Calculated properties

When Tl-substituted InGaZnO4 (R3m, 25% of the Zn sublattice, 3.1×10²¹ cm⁻³) (crystal in which Ga and Zn occupy separate layers, dopants in the neutral charge state, periodically repeated, pristine-host r2SCAN cell, 3m point symmetry at the dopant site) is calculated with r2SCAN meta-GGA (remark: not checked against measurements), the avg. NN bond length at the Tl atom is 2.192 Å, the shortest nearest-neighbour bond length at the thallium atom is 2.160 Å, the longest Tl nearest-neighbor bond length is 2.203 Å, the displacement of the Tl atom from its ideal lattice site is 0.06 Å and the average distance from the original host atom to its nearest neighbors before substitution is 1.987 Å.
When the point defect Sc_B in c-boron arsenide (total magnetic moment 1 μB for q = +1 and 0 μB for q = 0) is calculated with r2SCAN meta-GGA (remark: it has rearranged away from the named sites; one charge would lose its carrier to a band; from an extrapolated curve; such values missed their lab check), the lattice relaxation energy in charge state +1, starting from the relaxed structure of charge state 0 is 0.28 eV and the mean number of phonons emitted (Huang–Rhys factor) on relaxing in charge state +1 from the charge 0 geometry is 19.
When a surface F atom (bonded to 2 Hf; level with the adsorbate-free surface's top heavy atom; one of 2 alike) beside intact adsorbed HfCp(NMe2)3 on fluorinated (-111) surface of monoclinic HfO2 with 18.3 F atoms per nm² (at a coverage of 0.76/nm²) is calculated with r2SCAN+rVV10 (remark: the surface is metastable, as it has a lower form; a bond of the surface opens), the distance from F to its nearest bonded Hf neighbour is 2.11 Å and the maximum bond distance r_max(F–Hf) is 2.14 Å.
We ran r2SCAN-D4/SMD//B3LYP-D4 on the aqueous oxidation of the Si-Si bond of Si(SiH3)F2-SiH3 (a cluster model of silicon) by HO2⁻ (1 further explicit water, etchant at 1 mol/L, multistep oxidation) (remark: this method missed its lab check; the change with temperature is unreliable; with so few waters the barrier may be far off) and found that its lg(k/s⁻¹) per bond from Eyring theory at 80 °C and c(etchant) = 1 mol/L is 8.6.
When La_Zr-H_i in ordered Hf0.5Zr0.5O2 (Pc, #7) (ordered alloy, ground-state structure in each charge state) is calculated with r2SCAN meta-GGA (remark: not checked against measurements), the trace of the relaxation volume tensor for q = -2, EF at the VBM is 15.7 Å³, the relaxation volume in charge state -2 with the Fermi level at the conduction band minimum is 11.5 Å³, the sensitivity of the defect formation energy to biaxial tensile strain in the (001) plane, charge state -2, electron chemical potential at the VBM is -180 meV/% and the strain sensitivity of the charged-state formation energy at the VBM, q = -2, uniaxial tensile stress along [100], signed per unit tensile strain is -20 meV/%.
We ran DFT (PBEsol) on a supported W_3 cluster on a graphene sheet (putative global minimum, unreacted with the surface) (remark: the same calculation in r2SCAN+rVV10 missed its lab check) and found that its energy per atom to break the cluster up completely into isolated adatoms on the surface is 3.31 eV, its detachment energy of one atom to an isolated adatom is 5.31 eV, its formation energy per metal atom (reference: bulk metal) is 4.80 eV and its cluster binding energy per atom with respect to atoms in vacuum (> 0 if bound) is 4.34 eV.
We ran PBEsol on r2SCAN geometries on one impact of a neutral 25 eV H atom on clean Mo(110) (normal incidence, impact line 0.87 Å from a top Mo atom and 0.84 Å from another Mo atom 2.1 Å below the top, slab at 0 K, at peak force on the projectile) (remark: not checked against measurements; one trajectory, not a mean; leaves out the loss to the electrons, which may be larger) and found that its P.E. w.r.t. the resting slab and a non-interacting projectile is 21.96 eV.
When the aqueous cleavage of the Si-N bond of Si(NH2)(OH)2-NH2 (a cluster model of silicon nitride) by HF2⁻ with NH4⁺ (3 further explicit waters, etchant at 1 mol/L, its parts already together, associative path) is calculated with ωB97M-V/C-PCM//B3LYP-D4 (remark: this method missed its lab check; ωB97M-V's Si-N barriers are far below those from measured etch rates), the largest free energy barrier at 25 °C measured from the reactants or any preceding minimum is 29.9 kJ/mol and the log10 of the reaction rate per bond in 1/s from the Eyring equation at 25 °C with the preassociated etchant complex at 1 M is 7.6.
We ran binary-encounter-Bethe (BEB) theory on G0W0 levels//ωB97X-D3(BJ) on gaseous IrClBr (name: bromochloroiridium) (remark: not checked against measurements) and found that its maximum total electron-impact ionization cross section is 13.5 Å² and its electron impact energy at maximum σ_ion is 68 eV.
We ran r2SCAN on HSE06 geometries on Ca_Ga-Li_i in wurtzite gallium nitride (charge +1, spin 1/2, about Cs symmetry, nucleus: Ga with 4 N at 1.93 to 1.95 Å, 3.27 Å from the atom with the most spin) and found that its ⁶⁹Ga nuclear quadrupole coupling eQV_zz/h is -4.01 MHz and its ∫(ρ↑ − ρ↓) dV over the atom's Voronoi cell is -0.003 electrons.
When the point defect As_La in rhombohedral lanthanum aluminate is calculated with r2SCAN meta-GGA, the N_unpaired (q = +2) is 0.0, the N_unpaired (q = 0) is 0.0, the N_unpaired (q = -1) is 1, the N_unpaired (q = -2) is 0.0 and the As site-projected magnetic moment inside the PAW augmentation sphere, defect charge -1 is 0.46 μ_B.
We ran DFT (PBEsol) on TaAl3 (I4/mmm) (D022 structure, in compression along [110], other stresses relaxed) and found that its compressive load per unit instantaneous area at 12% axial shortening is 63.8 GPa.
When the point defect Au_Sn in rutile tin dioxide (total magnetic moment 1 μB for q = 0 and 2 μB for q = -1) is calculated with DD-r2SCAN + one-dimensional multiphonon theory with HSE06 coupling (remark: the spin is unsure; depends on where the coupling is taken; such values missed their lab check badly, and real capture can be far faster), the direct multiphonon electron capture cross-section at 300 K, charge state 0 is 8.9e-16 cm².
When an isolated P adatom on Pd(100) is calculated with r2SCAN+rVV10 (remark: not checked against measurements; the slab's magnetism may be an artefact), the E_ads (vs. isolated atom, negative = bound) is -6.451 eV.
When the point defect Ta_Si in zincblende Si0.5Ge0.5 (an ordered alloy, charge 0, spin 1/2, about D2d symmetry, nucleus: Si with 4 Ge at 2.40 Å, 3.95 Å from the atom with the most spin, mean of 4 alike) is calculated with r2SCAN on HSE06 geometries, the ∫(ρ↑ − ρ↓) dV over the atom's Voronoi cell is -0.001 electrons.
We ran RPBE on IrAl (CsCl prototype), Σ3 (111)[1-10] symmetric tilt grain boundary, Sn on Al site (1 solute atom per 0.62 nm²) (remark: not checked against measurements) and found that its E_seg at the most stable segregation site, relative to a substitutional site in bulk IrAl (negative if bound) is -2.37 eV.
When a heterobilayer with HfS2 on top of polar CuInP2Se6 (√3×√3 HfS2 on the Cu-free side of the 1×1 polar layer, rotated 30°, polar layer strained to match and polarized away from the interface) is calculated with optB86b-vdW (remark: not checked against measurements), the ΔV (vacuum above minus vacuum below) is -0.422 V.
When interstitial Fe in wurtzite CdSe (P63mc) (with the pure elements as reservoirs) is calculated with rev-vdW-DF2 with HSE06 band edges (remark: a lower state may be missing; not checked against measurements), the formation energy for EF in the middle of the band gap is 1.73 eV and the defect charge state q (EF at midgap) is 2 e.
We ran RPBE//r2SCAN+rVV10 on the reaction Ga(tfac)2* + F* → Ga vacancy + GaF(tfac)2(g) (tfac = trifluoroacetylacetonate) at a top Ga atom (originally bonded to 5 F) on fivefold site of GaF3(01-12) (periodic surface cell, 2.01 nm² in area) (remark: not checked against measurements; a state may be metastable) and found that its desorption energy of the volatile etch product is -0.29 eV.
We ran HSE06+D3(BJ)//r2SCAN+rVV10 on a cluster of 4 In atoms on adsorbate-free Ge(100) in the p(2×2) buckled-dimer reconstruction (putative global minimum, unreacted with the surface) (remark: the same calculation in r2SCAN+rVV10 missed its lab check) and found that its energy per atom to break the cluster up completely into isolated adatoms on the surface is 0.35 eV, its cluster binding energy per atom with respect to atoms in vacuum (> 0 if bound) is 2.79 eV and its energy to split into supported clusters of 2 and 2 atoms is 0.00 eV.
We ran rev-vdW-DF2 with HSE06 band edges on the point defect N_i in zirconium silicate (I41/amd, #141) (atoms exchanged with reservoirs of the pure elements) (remark: a lower state may be missing; not checked against measurements) and found that its formation energy for EF in the middle of the band gap is 4.76 eV and its defect charge state q (EF at midgap) is -1 e.
When the band of the antisymmetric C-H stretch of CH3 bonded to Si (4 modes per cell) at the reacting site after the step O-H* + SiMe3(OEt) → O-SiMe2(OEt)* + CH4 on amorphous SiO2 with a surface OH density of 4.1 nm⁻² (computational cell 1.5 nm² in area) is calculated with r2SCAN+rVV10 (remark: one small patch, and a learned potential made the glass; the product may have lower forms), the average interatomic distance in the bonds that stretch is 1.093 Å and the bond-parallel Cartesian force constant k∥ between the two bonded atoms is 30.3 eV/Å².
We ran DD-r2SCAN on F_O-Nb_Zr in monoclinic zirconia (lowest-energy configuration for each charge state) (remark: the supercell may bias an open shell's anisotropy; not checked against measurements) and found that its sensitivity of the defect formation energy to biaxial tensile strain in the (001) plane, charge state +1, electron chemical potential at the VBM is 48 meV/% and its strain sensitivity of the charged-state formation energy at the VBM, q = +1, uniaxial tensile stress along [100], signed per unit tensile strain is 34 meV/%.
We ran rev-vdW-DF2 on penetration of atomic oxygen into the aluminum-terminated (100) surface of NiAl (3 O adatoms per cell (4.5 per nm²), the least tightly bound one going from its lowest-energy adsorbed state to its lowest-energy absorbed state up to 2.15 Å deep, the rest staying on the surface) (remark: not checked against measurements; the layer reconstructs the surface, and other reconstructions may be lower; the saddle leads to a state with a displaced host atom) and found that its rate prefactor ν at 300 °C is 7.1e+12 s⁻¹.